DFT results

r2SCAN with HSE06 band edges run on Ca3Ga2N4 (space group C2/c), Ga on Ca's site, site 4e at 0 0.1 0.25 finished: unpaired electrons (charge +1) = 0.00, unpaired electrons (charge 0) = 1, unpaired electrons (charge -1) = 0.00
r²SCAN run on TiW₇ (space group Im3̄m), Ga at infinite dilution (remark: it replaces W) finished: heat of solution at saturation = 1.48 eV, change of volume = -0.5 Å³ per solute atom
r2SCAN with HSE06 band edges run on YSi₃N₅ (space group P2₁2₁2₁), S-for-N substitution (SN), site at 0.18 0.7 0.7, multiplicity 4, Wyckoff letter a finished: zero phonon line (hole capture at charge -1) = 3.78 eV, relaxation energy (hole capture at charge -1) = 1.17 eV, mean phonon energy (hole capture at charge -1) = 62 meV, lower bound on the Huang Rhys factor (hole capture at charge -1) = 18.9, classical barrier to nonradiative capture (hole capture at charge -1) = 1.46 eV, emission peak if radiative (hole capture at charge -1) = 2.61 eV
r2SCAN+rVV10 run on SrBi₂Se₄(0001) surface (space group R3̄m), Se-terminated, with Bi beneath finished: surface energy = 0.15 J/m²
r2SCAN with HSE06 band edges run on YSeF (space group P2₁/m), S-for-F substitution (SF), 2e site at (1.02, 0.25, 0.55), most favorable growth conditions for the defect finished: formation energy with Fermi level in mid gap = 0.87 eV
r²SCAN run on TaW₃ (space group P4/mmm), neutral Ta-site vacancy (VTa), Ta-rich conditions finished: unrelaxed formation energy = 5.32 eV, change of net moment = 0.0 μB
r²SCAN run on NdNi₄Si(010) surface (space group Cmmm), Ni-terminated, with 2 Ni beneath finished: work function = 4.90 eV
r2SCAN+rVV10 run on SnO(110) surface (space group Cmce), O-terminated, with Sn, pattern: 1 of 2 that end so beneath, from the bulk band edges finished: electron affinity = 3.41 eV [measured: SnO (P4/nmm): electron affinity 3.8 eV (printed film about 4 nm thick, UPS)]
r2SCAN+rVV10 with HSE06 band edges run on zinc blende CdSe (space group F4̄3m), Br-for-Se substitution (BrSe) finished: transition level above valence band (+1/0) = 1.51 eV, transition level below conduction band (+1/0) = 0.01 eV
r2SCAN+rVV10 run on Bi₃O₂Se₃(101) surface (space group I4/mmm), Bi-terminated, with O, Se and Bi beneath finished: surface energy = 0.58 J/m²
r2SCAN+rVV10 run on C₁₄H₁₀Cl₂Cu₂N₄ (space group P2₁/c) finished: exfoliation energy without relaxing the layer = 35.1 meV/Å², layer spacing in the crystal = 5.85 Å, shortest contact between layers = 2.38 Å
r²SCAN run on SrAgSeF(102) surface (space group P4/nmm), AgF-terminated, with Se beneath, from the bulk band edges finished: electron affinity = 3.02 eV
r2SCAN+rVV10 run on Rb2GeS3 (space group C2/m), self-trapped hole finished: trapping energy = 0.33 eV, level above valence band = 1.18 eV, distortion energy = 0.85 eV
r2SCAN+rVV10 with HSE06 band edges run on vacancy-ordered double perovskite Cs₂TeI₆, Ba-for-Cs substitution (BaCs) (remark: further charges may be stable) finished: emission width at 300 K (hole capture at charge 0) = 0.41 eV
r²SCAN run on cubic spinel Ge₃N₄(111) surface, terminated by a half layer of Ge, with Ge and 4 N beneath finished: outer atoms move out from slab middle (Ge) = 0.17 Å
HSE06 run on K₃GeO₃(NH₂) (space group P1̄), (010) surface plane, K-terminated, with H beneath, from the bulk band edges finished: electron affinity = -0.33 eV